Computed values

amorphous HfO2 with 6.7 OH per nm², reaction O-H* + Hf(NMe2)4 → O-Hf(NMe2)3* + HNMe2 (Hf(NMe2)4 = tetrakis(dimethylamido)hafnium) at a full inhibitor layer of butyl(dimethylamino)dimethylsilane (bound by SiMe2(nBu)(NMe2) + H* → SiC6H15* + C2H7N; 2.5 per nm²), less one molecule per cell,, 1.19 nm² cell, gas at 10 Pa | transition-state theory on rev-vdW-DF2//r²SCAN+rVV10 (remark: not checked against measurements; one patch of a glass that a learned potential made; with estimated vibrations) | k_B T² d ln k/dT for the reaction from the adsorbed state at 250 °C: 0.04 eV | lg(k/s⁻¹) for the reaction starting from the adsorbed state, 250 °C: 12.7 | lg(k_rev/s⁻¹), T = 250 °C: 7.9 | base-10 logarithm of the reactive sticking coefficient, 250 °C: -7.6